DFT results

compound; system; theory; remark; result
Si dangling bond backed by Si_2O, with added OH, in the interface region of SiO2 on a Si(001) substrate; depth in Si = 1.3 Å, relative to interface 1; HSE; "one site in one model; the site was built around H, so may be tight; a lower structure may be missing; its depth differs with its charge; not checked against measurements"; "passivation reaction energy (negative if exothermic) exchanging atoms with O2 molecules and H2 molecules at a Fermi level at mid-gap of Si -4.77 eV; energy of passivation by H2O with elimination of 1/2 H2 (E_F midway between the Si VBM and CBM, negative if exothermic) -2.15 eV"
Ga dangling bond (backed by two As and one O) with added OH near the interface of Al2O3 on Ga-terminated GaAs(001); depth 0.7 Å in GaAs from interface 1, upper cation-terminated GaAs(001)/Al2O3 interface; HSE; "one site in one model; the site was built around H, so may be tight; a lower structure may be missing; the passivant also bonds to other atoms; its depth differs with its charge; not checked against measurements"; "reaction energy for passivation exchanging atoms with gas-phase O2 and H2, Fermi level at mid-gap of GaAs, exothermic negative -3.80 eV; ΔE_pass for H2O → 1/2 H2 passivation (exothermic < 0), E_F at midgap of GaAs -1.19 eV"